Simulation summary

Within r²SCAN+rVV10, the etch step (*NH)SiF2(CH3) + HF(g) → *NH2 + SiF3(CH3)(g) (HF breaking the last Si-N back bond) on α-cristobalite SiO2(101) with 4.9 single silanols per nm² (1.63 nm² cell) (remark: this method missed its lab check on barriers) is found to have a ΔE‡ relative to the adsorbed reactants of 0.47 eV, a transition-state energy relative to the separated reactants of -0.03 eV, a reverse activation energy relative to the adsorbed products of 0.99 eV and an overall energy barrier (largest increase from any state to a subsequent one, including desorption) of 0.49 eV.